DFT results

According to r²SCAN, the bound F–vacancy pair, with the vacancy on the Si site, in tungsten disilicide (I4/mmm, #139) (F adjacent to 1 W and 4 Si) has a shortest F-W interatomic distance of 2.13 angstrom, a shortest F-Si interatomic distance of 2.47 angstrom and an off-center displacement of F from the vacancy at the nearest ideal Si site of 0.54 angstrom.